Simulation summary

v2-sregTM gives Hf3Ru4Al (R-3m) a density of states within about 0.2 eV of the Fermi level of 0.408 states/eV per atom.
r²SCAN gives Mg2CdY3Cu3 (Amm2) (-0.75% biaxial strain in the (001) plane) a density of states within about 0.2 eV of the Fermi level of 0.747 states/eV per atom, an energy relative to the unstrained cell of 0.888 meV/atom and a mean in-plane stress, positive in tension of -0.815 GPa.
mBEEF gives the lanthanum yttrium boride LaY2B6 (R-3m) (+3% biaxial strain in the (0001) plane, other dimensions held) a density of states within about 0.2 eV of the Fermi level of 0.425 states/eV per atom and a mean in-plane stress, positive in tension of 6.659 GPa.
r²SCAN predicts that the Y-Fe-In compound Y2Fe2In (Cmmm) (+1.6% biaxial strain in the (010) plane, other dimensions held) has a density of states within about 0.2 eV of the Fermi level of 0.807 states/eV per atom, an energy relative to the unstrained cell of 6.495 meV/atom and a mean in-plane stress, positive in tension of 3.043 GPa.
r²SCAN gives the copper gold gallium selenide Cu2AuGaSe4 (I-42m) (+1% biaxial strain in the (100) plane) (remark: doubtful: the average over energy may be far from the value at the Fermi level itself, and can even change the other way) a density of states within about 0.2 eV of the Fermi level of 0.617 states/eV per atom.
GGA-PBEsol predicts that the Ir-Cu-Ni compound IrCu2Ni (I4/mmm) has a density of states within about 0.2 eV of the Fermi level of 1.558 states/eV per atom, a mean Fermi velocity of 1.831 10⁵ m/s, a spin polarisation near the Fermi level of -33.99 % and a largest spin moment on one atom of 0.376 μB.
r²SCAN predicts that the Cr-Au compound CrAu3 (Pm-3m) (+1% biaxial strain in the (001) plane) has a density of states within about 0.2 eV of the Fermi level of 0.335 states/eV per atom, a mean Fermi velocity of 6.762 10⁵ m/s, a spin polarisation near the Fermi level of -14.79 %, a largest spin moment on one atom of 4.074 μB, an orbital moment of the most magnetic element of -0.025 μB and an energy relative to the unstrained cell of 1.179 meV/atom.
GGA-PBEsol gives the platinum hafnium germanide Pt2HfGe2 (I4/mmm) a density of states within about 0.2 eV of the Fermi level of 0.524 states/eV per atom.